## Mg2TiSiO6 (R3), Ga dopant on a Si site (GaSi), 1 out of 4
MACE-MPA-0+D3(BJ) (machine-learned potential) results
substitution energy: 3.38 eV

## ZrSn3S8 (R-3m), As dopant on a S site (AsS) (next to 3 Sn), 1 out of 16
DFT (PBEsol) results
substitution energy: 1.73 eV

## Zn2HfGeO6 (R3), Nb dopant on a Ge site (NbGe), 1 out of 4
rSCAN results
remark: doubtful: it includes the strain energy of another functional's geometry
substitution energy: -1.45 eV

## C (Fd-3m), Si substituting for C, 1 in 54
PET-MAD-S 1.6+D3(BJ) (machine-learned potential) results
substitution energy: 4.34 eV